Calculated properties

crystal & system & method & remark & log10 R$_{uptake}$(bare Si) − log10 R$_{uptake}$(SiO$_{2}$) at 400 °C & log10 R$_{uptake}$(bare Si) − log10 R$_{uptake}$(SiO$_{2}$) at 500 °C & log10 R$_{uptake}$(bare Si) − log10 R$_{uptake}$(SiO$_{2}$) at 600 °C \\
\hline
Si(100) (bare, buckled dimers, p(2×2)) vs. SiO$_{2}$ (amorphous, 4.1 OH nm⁻²) & initial uptake of SiH3Cl with no inhibitor, precursor partial pressure 10 Pa & transition-state theory on r2SCAN+rVV10 (no better than guessing on published processes) & this method missed its lab check on sticking probabilities; first steps on ideal surfaces, not a film's selectivity; one patch of a glass that a learned potential made; the slab has a lower form; this approach missed its lab check on selectivity & 5.9 & 5.2 & 4.2 \\